Calculated properties

tetragonal TiNi2Au (P4/mmm)
functional: LAK
remark: doubtful: it includes the strain energy of another functional's geometry
E_f: -0.13 eV atom⁻¹

Ru2MoCrN4 (P-6m2)
functional: HSE06 hybrid DFT
E_f: 0.27 eV atom⁻¹

monoclinic ordered AlSb0.6As0.4 (C2)
functional: r2SCAN+D3(BJ)
remark: doubtful: it includes the strain energy of another functional's geometry
E_f: -0.37 eV atom⁻¹

tetragonal TaVGe (I4/mmm)
functional: r2SCAN meta-GGA
E_f: -0.42 eV atom⁻¹

YScAu2Sn2 (P3m1)
functional: rev-vdW-DF2
E_f: -0.80 eV atom⁻¹

orthorhombic Hg6ZnCd5Se4Te8 (Fmm2)
functional: SOGGA11
E_f: -0.40 eV atom⁻¹

rhombohedral TaNb6Co6 (R-3m)
functional: DFT (PBEsol)
E_f: -0.24 eV atom⁻¹

Pt5Pd (P4/mmm)
functional: DFT (PBEsol)
E_f: -0.01 eV atom⁻¹